Computed values

Tl-doped 4H-SiC (P6₃mc, 1.3×10²¹ cm⁻³, 2.78% of C sites substituted), charge-neutral periodic doping, hexagonal site bonded to 4 silicon atoms, cell fixed to the undoped r2SCAN lattice, dopant site symmetry 3m, no spin-orbit interaction / TASK on r2SCAN geometries (remark: not checked against measurements; another form is close in energy, and other methods may prefer it) / calculated doping-induced band gap change between the host-like band edges 0.178 eV
2H-stacked WSe2 (P63/mmc) in which silicon substitutes for 2.08% of the selenium atoms (impurity density 6.7×10²⁰ cm⁻³), periodically doped bulk layered solid, neutral dopants, cell held at the pristine r2SCAN+rVV10 size and shape, no spin-orbit interaction / r2SCAN on r2SCAN+rVV10 geometries (remark: not checked against measurements; other states lie between the host-like edges) / calculated doping-induced band gap change between the host-like band edges 0.087 eV